Calculated properties

[r²SCAN] LaRuSi2 in #63 (remark: without LO-TO splitting): highest zone-center phonon frequency = 406 cm-1
[GGA-PBEsol] B2PAs in #160 (remark: without LO-TO splitting): highest zone-center phonon frequency = 774 cm-1
[PET-OMAD-S (machine-learned potential)] Al2TaC2 in Immm (remark: without LO-TO splitting): highest zone-center phonon frequency = 696 cm-1
[GFN1-xTB (tight binding)] WS2, sheet, +1% biaxial strain in its plane (remark: without LO-TO splitting): highest zone-center phonon frequency = 443 cm-1
[PET-OMat-S (machine-learned potential)] Ba2Au2Te2Se in #12 (remark: without LO-TO splitting): highest zone-center phonon frequency = 155 cm-1
[MACE-MPA-0 (machine-learned potential)] IrCu4Al5 in C2/m (remark: without LO-TO splitting): highest zone-center phonon frequency = 377 cm-1
[PET-OMat-S (machine-learned potential)] RuIrCu2Al2 in #42 (remark: without LO-TO splitting): highest zone-center phonon frequency = 369 cm-1
[PET-OMat-S (machine-learned potential)] Sc3Pt in #63 (remark: without LO-TO splitting): highest zone-center phonon frequency = 229 cm-1
[PET-OMat-S (machine-learned potential)] MgPtNiIn in F-43m (remark: without LO-TO splitting): highest zone-center phonon frequency = 261 cm-1
[MACE-MPA-0 (machine-learned potential)] Zr3Mo3Ge2Si in #189 (remark: without LO-TO splitting): highest zone-center phonon frequency = 414 cm-1
[SevenNet-l3i5 (machine-learned potential)] Mn2CoInN in #123 (remark: without LO-TO splitting): highest zone-center phonon frequency = 519 cm-1
[GGA-PBEsol] La2NOCl in #156 (remark: without LO-TO splitting): highest zone-center phonon frequency = 507 cm-1
[PET-OMat-S (machine-learned potential)] Ti2Ag5 in #139 (remark: without LO-TO splitting): highest zone-center phonon frequency = 284 cm-1
[GGA-PBEsol] Nb2MnFeIr2Al2 in P-4m2 (remark: without LO-TO splitting): highest zone-center phonon frequency = 360 cm-1
[PET-OMat-S (machine-learned potential)] HfSiSe in P4/nmm (remark: without LO-TO splitting): highest zone-center phonon frequency = 327 cm-1
[GGA-PBEsol] Ga5C3N in P63mc (remark: without LO-TO splitting): highest zone-center phonon frequency = 693 cm-1
[r²SCAN] NaC9H7O7 in #2, -0.5% uniaxial strain along [001] (remark: without LO-TO splitting): highest zone-center phonon frequency = 3606 cm-1
[GGA-PBEsol] Ba2SrHgO4 in P2/m (remark: without LO-TO splitting): highest zone-center phonon frequency = 450 cm-1
[CHGNet 0.3.0+D3(BJ) (machine-learned potential)] ordered CdSe0.5Te0.5 in #115, +1% uniaxial strain along [100] (remark: without LO-TO splitting): highest zone-center phonon frequency = 134 cm-1
[r2SCAN+D3(BJ)] C14H14B2N2O12Pt in #2, at 1.5 GPa (remark: without LO-TO splitting): highest zone-center phonon frequency = 3595 cm-1
[PET-OMat-S (machine-learned potential)] LuCo2In in Pmma (remark: without LO-TO splitting): highest zone-center phonon frequency = 242 cm-1
[MACE-MPA-0 (machine-learned potential)] Ru2CoAl4 in #123 (remark: without LO-TO splitting): highest zone-center phonon frequency = 355 cm-1
[PET-OMAD-S (machine-learned potential)] TiMoRuIr5 in #25 (remark: without LO-TO splitting): highest zone-center phonon frequency = 260 cm-1
[GGA-PBEsol] Hf3Si2 in #127 (remark: without LO-TO splitting): highest zone-center phonon frequency = 420 cm-1